Computed values

Within LDA, Ni2AgIn2 (P3m1) is found to have a density of states within about 0.2 eV of the Fermi level of 0.578 states/eV per atom.

a (100)-oriented V₂WSi₂ surface (P4/mbm) (12.9 Å film) was studied in LDA, where its density of states within about 0.2 eV of the Fermi level equals 0.755 states/eV per atom.

a (100)-oriented CaFeNiAs₂ surface (I4̄m2) (7.9 Å film) was studied in HSEsol (remark: not the ground state), where its density of states within about 0.2 eV of the Fermi level equals 0.189 states/eV per atom, its spin polarisation near the Fermi level equals 96.06 % and its largest spin moment on one atom equals 3.108 μB.

Within r²SCAN, a (010)-oriented HfCrSi surface (Pnma) (6.8 Å film) is found to have a density of states within about 0.2 eV of the Fermi level of 0.592 states/eV per atom.